First-principles data

Cu3Au-type Ni3Sn (r2SCAN structure) was studied in r²SCAN + SOC, where its areal ballistic conductance for transport normal to the (001) plane equals 0.234 ×10¹⁵ S/m², its areal ballistic conductance for transport normal to the (110) plane equals 0.257 ×10¹⁵ S/m² and its areal ballistic conductance for transport normal to the (111) plane equals 0.255 ×10¹⁵ S/m².